Calculated properties

DFT-PBEsol run on ordered Cd0.25Zn0.75Te (space group Pmm2) finished: hole mass (harmonic mean over directions) = 0.191 m_e
r²SCAN+D3(BJ) run on ordered In0.5Ga0.5Se (space group C2/m), atomically thin sheet, number of layers: 2 finished: hole mass (harmonic mean over directions) = 3.473 m_e
DFT (r2SCAN) run on Cd2Zn2Hg2S3Se3 (space group Cm) finished: hole mass (harmonic mean over directions) = 0.215 m_e, median energy of the optical transitions = 5.200 eV, energy of mixing from Cd2Hg4S3Se3 and Cd2Zn4S3Se3 in the Cm structure = 13.01 meV/atom
hybrid DFT (HSE06) run on Be2Ge2PSb2As (space group P1) finished: hole mass (harmonic mean over directions) = 0.167 m_e, energy of mixing from Be2Ge2PAs3 and Be2Ge2PSb3 in the C2 structure = 6.595 meV/atom
DFT-PBEsol run on Zr4Pd4In2BiSb (space group I-4) finished: hole mass (harmonic mean over directions) = 0.654 m_e, energy of mixing from Zr2Pd2InSb and Zr2Pd2InBi in the I-42d structure = 0.528 meV/atom
DFT (r2SCAN) run on ordered Cd0.5Zn0.5S0.25Te0.75 (space group Cm) finished: hole mass (harmonic mean over directions) = 0.263 m_e
DFT-PBEsol run on KTlHgSnTe4 (space group I222) finished: hole mass (harmonic mean over directions) = 0.710 m_e, shear modulus (Hill average) = 12.82 GPa, Young's modulus (Hill average) = 32.39 GPa, highest zone-centre vibration of the computed cell = 180.1 cm⁻¹, energy of mixing from Tl2HgSnTe4 and K2HgSnTe4 in the I-42m structure = -5.159 meV/atom, Poisson's ratio (Hill average) = 0.263
DFT (r2SCAN) run on Ba2Sr3Au2O8 (space group Fmm2) finished: hole mass (harmonic mean over directions) = 1.522 m_e, energy of mixing from Ba5Au2O8 and Sr5Au2O8 in the I4/mmm structure = -0.745 meV/atom
DFT (r2SCAN) run on BaHSeI (space group Cmc21) finished: hole mass (harmonic mean over directions) = 1.897 m_e
DFT (r2SCAN) run on half-Heusler NbCoGe (remark: doubtful) finished: hole mass (harmonic mean over directions) = 0.586 m_e
hybrid DFT (HSE06) run on K2MgSnTe4 (space group I-42m) finished: hole mass (harmonic mean over directions) = 0.625 m_e
DFT-PBEsol run on CdGa2SnO6 (space group C2/c) finished: hole mass (harmonic mean over directions) = 3.021 m_e, shear modulus (Hill average) = 35.60 GPa, Young's modulus (Hill average) = 97.34 GPa, Poisson's ratio (Hill average) = 0.367, longitudinal speed of sound in a polycrystal = 5.497 km/s